Calculated properties

BeF2 [P63mc] / r2SCAN+rVV10 / ΔEf: -3.50 eV per atom; vs experiment: BeF2 (phase not stated): formation enthalpy = -245.3 kcal/mol (298 K)
Li5OBr3 [P4/mmm] / r2SCAN meta-GGA / ΔEf: -1.81 eV per atom
HfNiSn half-Heusler / r2SCAN meta-GGA / ΔEf: -0.68 eV per atom
half-Heusler MgPdSb [F-43m] / r2SCAN+rVV10 / ΔEf: -0.65 eV per atom
Mg2Be2As3 [R-3m] / r2SCAN meta-GGA / ΔEf: -0.44 eV per atom
BiTe2Br4 [P-1] / r2SCAN+rVV10 / ΔEf: -0.53 eV per atom
La3SnB [Pm-3m] / r2SCAN+rVV10 / ΔEf: -0.45 eV per atom
CdSnF4 [Aem2] / r2SCAN+rVV10 / ΔEf: -2.46 eV per atom
Nb4VTe4 [I4/m] / r2SCAN meta-GGA / ΔEf: -0.46 eV per atom
CuSn [P6/mmm] / DFT (PBE) / ΔEf: 0.07 eV per atom
ThTiO4 [I41/a] / r2SCAN+rVV10 / ΔEf: -3.79 eV per atom
CdGeN2 [P41212] / r2SCAN meta-GGA / ΔEf: -0.06 eV per atom
YSnSbO6 [P42nm] / HSE06 hybrid DFT / ΔEf: -2.14 eV per atom
Na2SrHgSb2 [Pmc21] / r2SCAN+rVV10 / ΔEf: -0.71 eV per atom
beta-Ge3N4 / DFT (PBEsol) / ΔEf: -0.16 eV per atom; vs experiment: Ge3N4 (phase not stated): formation enthalpy = -0.099 eV/atom (298 K)
CaAlSnN3 [R3m] / r2SCAN meta-GGA / ΔEf: -0.81 eV per atom